Computed values

| crystal | space group | functional | calculated E_gap [eV] |
|---|---|---|---|
| cubic HgLa3O | Pm-3m | AM05+U | 0.0 |